With harmonic transition-state theory on r²SCAN+rVV10//rev-vdW-DF2, we obtain for the reaction Mo(acac)3* → Mo(CH3C(O)CC(CH3)O)(acac)2* + H* on Mo(110) precovered with 1.1 acac per nm² (1.75 nm² cell, acac: acetylacetonate) (remark: the same calculation in rev-vdW-DF2 missed its lab check on clean surfaces' barriers; the layer rearranges into a higher form than its reference, and a lower one may exist; the search may have missed a lower arrangement of the layer; may be too fast, as any rise to the separated fragments isn't counted) a log10 of the forward rate constant in s⁻¹ at 200 °C of 10.7, a log10 of the forward rate constant in s⁻¹ at 300 °C of 11.2, a log10 of the forward rate constant in s⁻¹ at 400 °C of 11.6 and a common logarithm of the reaction probability per surface collision from the gas phase at 300 °C, layer blocking not included of 0.0.